Simulation summary

compound; system; method; remark; 0 K thermochemical threshold energy [eV]
gas-phase ion-pair formation e⁻ + HfCp(NMe2) → Hf(NMe2)⁺ + Cp⁻ + e⁻; -; PBE0-D3(BJ)//ωB97X-D3(BJ); not checked against measurements; 8.33
the gas-phase dissociative electron attachment e⁻ + TaCl4I → TaCl3I + Cl⁻; -; r2SCAN-D4//ωB97X-D3(BJ); not checked against measurements; 0.15
gas-phase reaction e + Ir(CO) → CO⁺ + Ir + 2e; -; CCSD(T)//ωB97X-D3(BJ); not checked against measurements; 16.70
gas-phase dissociative ionization e⁻ + SeMe(SMe) → Se(SMe) + CH3⁺ + 2 e⁻; -; B2GP-PLYP-D3(BJ)//ωB97X-D3(BJ); not checked against measurements; 11.99
the gas-phase dissociative electron attachment e⁻ + MnBr(CO)2 → Mn(CO)2⁻ + Br; -; PBE0-D3(BJ)//ωB97X-D3(BJ); "not checked against measurements; a ground state's spin is unsure"; 2.86
gas-phase dissociative electron attachment e⁻ + PH2(OSiMe3) → PH2 + OSiMe3⁻; -; r2SCAN-D4//ωB97X-D3(BJ); not checked against measurements; 0.89
dissociative ionization of gaseous PO2 into PO + O⁺ + 2 e⁻ by electron impact; -; PBE0-D3(BJ)//ωB97X-D3(BJ); not checked against measurements; 18.98
gas-phase ion-pair formation e⁻ + tBuCHO → (CH3)2CCHO⁺ + CH3⁻ + e⁻; parent molecule: 2,2-dimethylpropanal; CCSD(T)//ωB97X-D3(BJ); not checked against measurements; 11.44
the gas-phase dissociative ionization e⁻ + GeCl3(OtBu) → GeCl2(OtBu)⁺ + Cl + 2 e⁻; -; r2SCAN-D4//ωB97X-D3(BJ); not checked against measurements; 11.52
gas-phase dissociative electron attachment e⁻ + Rh(thd) → Rh + thd⁻; thd: 2,2,6,6-tetramethyl-3,5-heptanedionato; B2GP-PLYP-D3(BJ)//ωB97X-D3(BJ); "not checked against measurements; a ground state's spin is unsure; an atom's spin-orbit lowering may be too small"; 0.52
gas-phase dissociative electron attachment e⁻ + InMe2(PH3) → InMe(PH3) + CH3⁻; -; ωB97M-V//ωB97X-D3(BJ); not checked against measurements; 1.14
gas-phase dissociative ionization e⁻ + GeMe(NMe2) → GeMe⁺ + NMe2 + 2 e⁻; -; PBE0-D3(BJ)//ωB97X-D3(BJ); not checked against measurements; 10.19
the gas-phase ion-pair formation e⁻ + GaHMe2 → GaHMe⁺ + CH3⁻ + e⁻; -; ωB97M-V//ωB97X-D3(BJ); not checked against measurements; 9.56
HOCO + H⁻ channel of DEA to gaseous HCOOH; parent molecule: formic acid; PBE0-D3(BJ)//ωB97X-D3(BJ); not checked against measurements; 3.52
neutral loss of CO on electron ionization of gaseous W(CO)4(N2) (products: W(CO)3(N2)⁺ + CO + 2 e⁻); -; PBE0-D3(BJ)//ωB97X-D3(BJ); not checked against measurements; 10.04
gas-phase ion-pair formation e⁻ + Ir(thd)(CO) → Ir(CO)⁻ + thd⁺ (rearranged) + e⁻; thd: 2,2,6,6-tetramethyl-3,5-heptanedionato; B2GP-PLYP-D3(BJ)//ωB97X-D3(BJ); not checked against measurements; 8.32